| compound | space group | case | functional | remark | result |
|---|---|---|---|---|---|
| TaMoS3Se | P3m1 | neutral S vacancy (site 2 of 3), 24-atom cell, from the pure elements | PET-OMat-S (machine-learned potential) | doubtful: it includes the strain energy of another functional's geometry | ΔEf 3.08 eV |
| ordered Sc0.5Ga0.25Al0.25N | #8 | - | PBE | - | V/N 10.4 Å^3/atom |
| Ga4B2Sb3P3 | #1 | - | r2SCAN | doubtful: the gap is so narrow that the bands may be inverted | effective mass of electrons 0.29 m₀ |
| NaCl-type LaSe | - | neutral La vacancy, 32-atom host supercell, La-rich regime | PET-MAD-S 1.6 (machine-learned potential) | - | ΔEf 1.95 eV |
| CdHgZnSe3 (11-20) | #156 | film thickness 6.4 Å | PBE | - | ionisation energy 5.58 eV |
| W2CO | P3m1 | (11-20) surface, 4.4 Å film | r2SCAN | doubtful | density of states within about 0.2 eV of the Fermi energy 0.289 states/eV per atom |
| HfTaSe4 | #164 | As incorporated on the Se sublattice (next to 3 Hf), 1 of 16 replaced | r²SCAN+rVV10 | - | density of states within about 0.4 eV of the Fermi energy 0.346 states/eV per atom |
| ZrNI | #166 | sheet, 2-layer-thick film | optB88-vdW | - | hole eff. mass (directional harmonic avg.) 0.520 m₀ |
| TaWS3Se | #156 | Sb incorporated on the Se sublattice, 1 of 4 replaced | revTPSS | doubtful | density of states within about 0.4 eV of the Fermi energy 0.492 states/eV per atom |
| MgAgAs-type LuAuSn (1 1 0) | - | film thickness 9.4 Å | vdW-DF-C09 | doubtful: it includes the strain energy of another functional's geometry | surface energy σ 1.63 J/m² |
| ordered NbAs0.75P0.25 | #5 | - | PET-MAD-S 1.6 (machine-learned potential) | - | V/N 17.2 Å^3/atom |
| ordered W0.25Mo0.75N | #187 | neutral N vacancy (next to 6 Mo), 32-atom simulation cell | PBE | - | mean radial displacement of the defect's first coordination shell (positive outward) -0.008 Å; maximum host-atom displacement 0.066 Å |